DFT results

## wurtzite BeO, vanadium-for-Be substitution
r2SCAN with HSE06 band edges results
remark: less sure for a partly filled d or f shell; a charge may not be stable; an unsure finite-size correction; the host's gap may be too narrow; this method missed its lab check
trap level Et − Ev (-2/-3): 9.34 eV
trap depth Ec − Et (-2/-3): 0.23 eV

## Si2ON2 in Cmc21, interstitial Mg, with the pure elements as reservoirs
rev-vdW-DF2 with HSE06 band edges results
remark: a lower state may be missing; an unsure finite-size correction; not checked against measurements
formation energy (EF = Eg/2): 0.99 eV
thermodynamically stable charge state at EF = E_VBM + Eg/2: 2 e

## SO2/cubic TaN(100) adsorption system (bare surface, distorted), molecular adsorbate, areal density 0.65 nm⁻²
r2SCAN+rVV10 results
remark: distant slab atoms move, so it may depend on the cell's size; the thin slab distorts; the surface is metastable, as it has a lower form
shortest S-Ta bond length between adsorbate and surface: 2.59 Å
shortest O-Ta bond length between adsorbate and surface: 2.10 Å
largest change in sulfur-oxygen bond length on adsorption: 0.181 Å

## N_O with added F near the a-Al2O3/a-InGaZnO4 interface, depth in a-InGaZnO4 = 6.5 Å, relative to interface 1
HSE06 results
remark: one site in one model
total spin magnetization in charge state +2: 2 Bohr magnetons
largest Hirshfeld atomic magnetic moment, on N, in charge state +2: 1.08 Bohr magnetons

## RhF6 adsorbed at the Si-terminated (011) face of MnP-structured RhSi, with axes b < a < c
rev-vdW-DF2 results
remark: this method missed its lab check
adsorption energy, with more negative values meaning stronger binding: -6.28 eV
formation energy E_f with respect to solid rhodium and gaseous HF and H2: 1.01 eV

## (10-11) twin boundary in corundum Al2O3
PBEsol results
remark: from thin grains and few k-points, so it can be tenths of an eV off; the two grains' band edges are offset, which narrows the gap; a lower structure may exist
highest occupied state energy referenced to the bulk valence-band maximum: 0.37 eV
lowest empty level relative to the bulk CBM: -0.13 eV

## B20 RuSi, Br_Si, at the chemical-potential limit giving the lowest formation energy, Δμ(Br) = -1.08 eV, Δμ(Si) = -1.32 eV (elemental references)
r2SCAN with HSE06 band edges results
remark: an unsure finite-size correction; not checked against measurements
E_form at the VBM (q = +1): 4.69 eV
E_form at the VBM (q = 0): 5.34 eV
formation energy (EF = Eg/2): 5.06 eV

## zinc-blende GeSi, Pb_Si, ordered approximant, zero net defect charge
HSE06 (partly with r2SCAN force constants) + T-matrix results
remark: not checked against measurements; the real, disordered material conducts heat much less well
resonance frequency for phonon scattering: 1.7 THz

## α-cristobalite SiO2 (101) with silanol number αOH = 4.9 nm⁻² (single silanols), Hf atom (in C6H20HfLaN3O2; bonded to O and 3 N) of the adsorbed product of the step La-O-H* + Hf(NMe2)4 → La-O-Hf(NMe2)3* + HNMe2 (earlier: LaCp3 binds at O-H and loses Cp as CpH, then H2O replaces the grafted group's Cp with OH, releasing CpH (twice)), coverage 0.61 × 10¹⁴ cm⁻²
HSE06 ΔSCF on r2SCAN+rVV10 geometries results
remark: not checked against measurements; the product may have lower forms; less sure, as electrons probably drifted into a level that the hole pulls down; less sure for a transition metal in a compound
XPS chemical shift of Hf 4f7/2 with respect to Hf bonded to 4 N in TDMAHf vapor: 0.41 eV

## non-crystalline In–Ga–Zn oxide with [In]:[Ga]:[Zn] = 1:1:2, O atom (bonded to 2 In and 1 Ga at 1.92 to 2.17 Å), sample 2, generated by quenching, no defect introduced
r2SCAN results
remark: such values missed their lab check; a learned potential made the glass; the sign means little, as η is near 1
nuclear quadrupole coupling constant C_Q of ¹⁷O: 3.55 MHz
quadrupole asymmetry parameter η: 1

## Te-doped 3C-SiC (F-43m, 4.5×10²⁰ cm⁻³, 0.926% of Si sites substituted), periodic neutral impurities, r2SCAN lattice of the undoped host, spin-orbit coupling neglected
LAK on r2SCAN geometries results
remark: the same calculation in HSE06 missed its lab check
theoretical Δ(EC − EV) of the pristine host with the same density n of jellium-compensated electrons: -0.030 eV
optical effective mass of the undoped host with the same number of electrons added in a jellium background: 0.356 m0
unscreened plasma frequency of the undoped host with the same number of electrons in a jellium background: 1.86 eV

## Tl in P63/mmc, after r2SCAN structural relaxation
r2SCAN + Boltzmann transport with a constant mean free path results
remark: not checked against measurements
transverse ordinary magnetoresistance Δρ/ρ0 (three-axis mean, B × mean free path = 100 T·nm): 1.4 %
transverse ordinary magnetoresistance Δρ/ρ0 (three-axis mean, B × mean free path = 1000 T·nm): 29 %
longitudinal orbital magnetoresistance Δρ/ρ at Bℓ = 100 T nm, averaged over three axes: 0.66 %
longitudinal orbital magnetoresistance Δρ/ρ at Bℓ = 1000 T nm, averaged over three axes: 12 %

## the reaction cyclo[CH2CH2CH2CH2CHCH]* → cyclo[CH2CH2CH2CHCHCH]* + H* on Al-terminated RuAl(100)
r2SCAN+rVV10//rev-vdW-DF2 results
remark: not checked against measurements
reaction energy at infinite separation of the adsorbed species: -0.05 eV

## amorphous InGaZnO4 of low density (5.53 g/cm³), O atom (bonded to 2 In and 1 Ga at 1.87 to 2.10 Å), defect-free, quenched sample 2
r2SCAN with semicore states results
remark: such values missed their lab check; a learned potential made the glass
nuclear quadrupole coupling constant C_Q of ¹⁷O: 3.44 MHz

## Pca2₁ ZrO2 with 6.25% Ga on cation sites, compensated by vacancies on 1.56% of O sites, (001) film, -1% biaxial strain, one Zr30Ga2O63 SQS
PBEsol results
remark: not checked against measurements
unit-cell parameter a: 5.195 Å
unit-cell dimension along the b axis: 4.991 Å
c-axis length: 5.100 Å

## single cobalt adatom on suspended monolayer HfS2 (1T polytype) without defects, adatom binding site, substrate supercell of 48 atoms
HSE06+rVV10 on r2SCAN+rVV10 geometries results
highest occupied eigenvalue aligned to the electrostatic vacuum potential on the atom's side: -5.13 eV
ε_LUMO relative to E_vac on the atom's side: -4.73 eV

## amorphous In-Ga-Zn oxide (In:Ga:Zn = 3:1:2), O atom (bonded to 2 In, 1 Ga and 1 Zn at 1.91 to 2.28 Å), defect-free, quenched sample 3
r2SCAN with semicore states results
remark: such values missed their lab check; a learned potential made the glass
nuclear quadrupole coupling constant C_Q of ¹⁷O: -1.26 MHz

## monoclinic P21/c ZrO2 with 9.38% cation-site Ba doping and 4.69% of O sites vacant for charge compensation, fully relaxed, single Zr29Ba3O61 SQS
PBEsol results
remark: not checked against measurements
pseudocubic lattice parameter, shortest axis: 5.155 Å
middle pseudocubic lattice parameter: 5.282 Å
maximum pseudocubic lattice parameter: 5.337 Å

## Ta at the coincidence interface of Cu(111) with Ta-terminated WC-type TaN(0001), one solute per 0.66 nm² of interface, lattice-matched at 4:3 surface cells with a 30° twist, mismatch strain of -0.6% and -0.6% taken up by TaN
PBEsol results
remark: not checked against measurements; an idealized interface, with no sites tried inside the TaN
ΔE_seg for the most stable segregation site, bulk Cu substitutional reference (negative = attractive): -0.55 eV

## shorted MIM structure with TiC(001) plates and a (001)-oriented P4mm BaTiO3 insulator, 17 cation planes thick, ending in BaO, rock-salt TiC strained to fit the film, abrupt single-domain model, planes counted from the interface that the polarization points away from
r2SCAN+rVV10 results
remark: not checked against measurements; the electrode is strained by up to 8.2%
mean net Bader charge on the cations of cation layer 1: 1.50 e
mean net Bader charge on the cations of cation layer 2: 2.27 e
mean net Bader charge on the cations of cation layer 3: 1.56 e
mean net Bader charge on the cations of cation layer 4: 2.28 e
mean net Bader charge on the cations of cation layer 5: 1.56 e
mean net Bader charge on the cations of cation layer 6: 2.28 e

## CH3C(CH)NCH on Si-terminated CoSi2(111)
RPBE//rev-vdW-DF2 results
remark: the same calculation in rev-vdW-DF2 missed its lab check
formation energy referenced to gas-phase CH4, NH3 and H2: 6.00 eV

## MgO in Fm-3m, in tension along [110], other stresses relaxed
r2SCAN results
remark: not checked against measurements; in r2SCAN an instability sets in before the peak
critical engineering strain εc at peak tensile stress: 27.5 %

## NH adsorbed on bare Mo(110), coverage 0.89 per nm², intact
RPBE results
remark: the same calculation in r2SCAN+rVV10 missed its lab check
Ead (negative values indicate attraction to the surface): -5.39 eV

## bare Ru(0001), reaction SiMe3* → SiMe2* + Me* (further dissociation; following SiMe3(NMe2) → SiMe3* + NMe2*; the grafted Si is bonded to three Ru of the surface), 1.01 nm² cell
transition-state theory on r2SCAN+rVV10 results
remark: not checked against measurements
log10[k(100 °C)/s⁻¹]: 10.3
log10[k(200 °C)/s⁻¹]: 10.8
log10[k(300 °C)/s⁻¹]: 11.1
log10[k(400 °C)/s⁻¹]: 11.3

## reaction (Cp)* → CHCHCHCHCH* on Rh(111) precovered with 3.0 I per nm², supercell area of 1.01 nm²
harmonic transition-state theory on r2SCAN+rVV10//rev-vdW-DF2 results
remark: the same calculation in rev-vdW-DF2 missed its lab check on clean surfaces' barriers; the slab's lower magnetic state isn't used
log10 of the forward rate constant in s⁻¹ at 200 °C: 0.1
log10 of the forward rate constant in s⁻¹ at 300 °C: 2.4
log10 of the forward rate constant in s⁻¹ at 400 °C: 4.0
log10(k_−1/s⁻¹), reverse step, T = 300 °C: 5.8

## gas-phase abstraction reaction of VCl4 with SiH3 to give VCl3 and SiH3Cl
ωB97X-D3(BJ) results
r(V–Cl) of the reacting bond in the first reactant: 2.12 Å
first-reactant Mayer bond order for the V–Cl bond that undergoes reaction: 1.20
Hirshfeld atomic charge on vanadium in reactant 1: 0.34 e

## the second transition state in the aqueous cleavage of the Ge-O bond of Ge(OH)3-OGe(OH)3 (a cluster model of GeO2) by water, 3 further explicit waters, in pure water, associative path; at this point: H transfer
ωB97M-V/SMD//B3LYP-D4 results
Wiberg index of the scissile Ge–O bond to the leaving group: 0.55
intrinsic atomic orbital (IAO) charge on the Ge center: 1.73 e
partial charge on the leaving oxygen from intrinsic atomic orbital analysis: -0.94 e

## Ti substituting for Pt in free-standing monolayer 1T-PtSe2
rev-vdW-DF2 results
equilibrium charge state at midgap: 0.00 e

## non-crystalline In–Ga–Zn oxide with [In]:[Ga]:[Zn] = 1:3:6, Zn atom (bonded to 4 O; 2.94 Å from the defect) at an O vacancy (charge +2; the missing O was bonded to 1 In and 2 Zn; nearest metals In at 2.3 Å, Zn at 2.6 Å, Zn at 2.9 Å, Zn at 2.9 Å and Zn at 3.1 Å)
HSE06 on r2SCAN geometries results
remark: such values missed their lab check; a learned potential made the glass
zinc-67 quadrupolar coupling C_Q: -16.2 MHz

## dissociation of adsorbed Al(CH3)3 into adsorbed Al(CH3)2 and CH3 on Cl-precovered, Al-terminated θ-CuAl2(001) (8.2 Cl/nm²), supercell area of 1.46 nm²
harmonic transition-state theory on RPBE//rev-vdW-DF2 results
remark: the surface itself rearranges; the layer rearranges into a higher form than its reference, and a lower one may exist; any barrier to entering the layer is left out; may be too fast, as any rise to the separated fragments isn't counted
decadic logarithm of the reactive sticking coefficient at 300 °C in the absence of blocking by the layer: -18.2

## isolated neutral Ar–Xe diatomic system, lowest-energy state found, separate α and β spatial orbitals
scalar-relativistic PBE0 results
remark: unlike r2SCAN's
excess of α over β electrons at an interatomic distance of 1.3 Å: 0.00

## vacuum-separated Hf0.5Zr0.5O2 (100) slab containing 2 cation planes and constructed from the non-centrosymmetric orthorhombic structure (space group Pca2_1), bulk P ∥ c, alternating Hf/Zr planes, unpassivated, faces labeled by P as cut
r2SCAN on r2SCAN+rVV10 geometries results
remark: not checked against measurements
E(parent bulk) − E(monoclinic P21/c bulk): 54.6 meV per cation